{"compound": "cyclo[C(CH3)CH2CH2CH2CH]* → cyclo[C(CH3)CH2CH2CHCH]* + H* step on D0₂₃-ZrAl3(110) (Al termination)", "method": "harmonic transition-state theory on r²SCAN+rVV10//rev-vdW-DF2", "remark": "the same calculation in rev-vdW-DF2 missed its lab check on barriers", "log10 of the forward rate constant in s⁻¹ at 200 °C": 3.5, "log10 of the forward rate constant in s⁻¹ at 300 °C": 5.2, "log10 of the forward rate constant in s⁻¹ at 400 °C": 6.4, "log10 of the reverse rate constant in s⁻¹ at 300 °C, per site at unit coverages": 3.6, "log10 γ at 300 °C, γ = reaction probability per gas-surface collision": -5.6}
{"compound": "Ge(110), with one H on each top Ge atom", "system": "etch step (*Ge)(*GeH)2GeH + HBr(g) → (*GeH)2GeHBr + *GeH (HBr breaking the Ge-Ge back bond), 1.36 nm² cell", "method": "r²SCAN+rVV10", "ZPE correction to the activation energy from the adsorbed state [eV]": -0.06, "ΔZPE (separated reactants → TS) [eV]": -0.05, "zero-point vibrational energy (ZPVE) correction to the pre-reaction adsorption energy [eV]": 0.01, "zero-point energy difference, product minus isolated reactants [eV]": 0.06}
{"compound": "monoclinic zirconia", "system": "Cd_Zr, μ_tot(q = +1) = 1 μB, μ_tot(q = 0) = 0 μB", "method": "r2SCAN", "remark": "the same atoms are lower as another defect; the host also self-traps holes; such energies were too low in their lab check", "Franck-Condon photoionization energy for hole release from charge +1 [eV]": 1.07}
{"compound": "β-Si3N4(0001) with 6.0 NH2 and 6.0 NH per nm²", "system": "etch step (*N)2(*NH)Si(NH2) + HF(g) + H2O(g) → (*N)2(*NH)SiF + H2O(g) + NH3(g) (HF replacing NH2, with H2O as the proton's relay), 1.50 nm² cell", "method": "HSE06-D3(BJ)//r²SCAN+rVV10", "remark": "not checked against measurements", "total binding energy of the two co-adsorbed molecules before reaction (negative if bound) [eV]": -1.37, "reaction energy from the separated reactants to the separated products [eV]": -0.89, "ΔE_rxn (separated reactants → adsorbed products, before desorption) [eV]": -1.76, "desorption energy of the two gaseous products together [eV]": 0.86}
{"compound": "gallium arsenide", "system": "B_Ga-v_Ga, charge 0, spin 3/2, about Cs symmetry, nucleus: As with 4 Ga at 2.45 to 2.47 Å, 7.27 Å from the atom with the most spin, mean of 2 alike", "method": "HSE06", "remark": "the ground state is unsure", "spin-up minus spin-down electron count in the atom's Voronoi cell [electrons]": 0.041, "integrated s spin density inside the atomic PAW sphere [electrons]": 0.002, "p-orbital spin population in the atom's PAW sphere [electrons]": 0.022}
{"compound": "amorphous Ga-Zn oxide (Ga:Zn = 2:1)", "system": "Zn atom (bonded to 4 O; 3.74 Å from the defect) at interstitial H (charge +1; as a hydroxyl; nearest metals Ga at 2.4 Å, Zn at 2.5 Å, Ga at 2.6 Å, Ga at 3.0 Å and Ga at 3.1 Å)", "method": "HSE06 on r²SCAN geometries", "remark": "such values missed their lab check; a learned potential made the glass; the sign means little, as η is near 1", "C_Q(⁶⁷Zn) [MHz]": 11.2}
{"compound": "(111)-oriented bixbyite-phase Y2O3 with HBr adsorbed on its previously bare surface at an areal density of 3.1 nm⁻²", "system": "removal of one surface atom as H2O(g), 1.94 nm^2 surface supercell", "method": "RPBE//r²SCAN+rVV10", "remark": "not checked against measurements; a rebuilt layer, which a real surface needn't reach; an upper bound", "removal energy of the most easily removed site found, with surface species providing any ligands [eV]": 1.05}
{"compound": "gas-phase conversion of Si(CH3)2(OCH3)2 to Si(CH3)(OCH3)3 via protonolysis by CH3OH with release of CH4", "method": "transition-state theory with Eckart tunneling on PBE0-D3(BJ)//ωB97X-D3(BJ)", "remark": "the same calculation in ωB97M-V missed its lab check on rates", "log10 k at 100 °C (high-pressure limit, k in cm³ molecule⁻¹ s⁻¹)": -37.6, "log10 k at 200 °C (high-pressure limit, k in cm³ molecule⁻¹ s⁻¹)": -32.9, "log10 k at 300 °C (high-pressure limit, k in cm³ molecule⁻¹ s⁻¹)": -29.8, "log10 k at 400 °C (high-pressure limit, k in cm³ molecule⁻¹ s⁻¹)": -27.6}